Calculated properties

Q: What does DFT-r2SCAN give for ordered In₀.₅Al₀.₅P₀.₅Sb₀.₅ [R3m] (same cell size and shape as InAlAsSb)?
A: The softest optical mode frequency at q = 0 (negative if unstable) is 39.67 cm⁻¹.